Simulation summary

stibnite antimony sulfide (space group Pnma), bismuth incorporated on the sulfur sublattice, Wyckoff position 4c, coordinated by 3 Sb at an average distance of 2.75 Å by HSE → distance from the Bi atom to its nearest neighbour, S (charge +1) 2.57 Å, displacement of the Bi atom from the lattice site (charge +1) 0.72 Å, distance from the Bi atom to its nearest neighbour, Sb (charge -1) 2.89 Å, displacement of the Bi atom from the lattice site (charge -1) 0.27 Å